Task: estimate the r²SCAN+rVV10 result for the reaction [C2H3O2]* + Hf(OiPr)4 → OiPr* + [C2H3O2]Hf(OiPr)3 (Hf(OiPr)4 = tetraisopropoxohafnium) at a full inhibitor layer of acetic acid (bound by AcOH + OH* → C2H3O2* + H2O; 3.4 per nm²), less one molecule per cell, on a-SiO2 (4.1 OH/nm²) (1.45 nm² periodic slab model) (remark: not checked against measurements; an unconfirmed saddle; one patch of a glass that a learned potential made; the slab has a lower form).
Answer: apparent barrier (transition state vs. separated reactants) -0.90 eV and transition-state energy relative to the adsorbed state 0.84 eV